| Compound | Space group | Case | Theory | E_surf [J m⁻²] |
|---|---|---|---|---|
| BaRh2 | Fd-3m | (100) surface, ending in half a plane of Ba over 2 Rh | r2SCAN meta-GGA | 0.98 |
| Ba₂CrO₃F | P4/nmm | (001) slab, top layer F, then Ba | r²SCAN+U | 0.26 |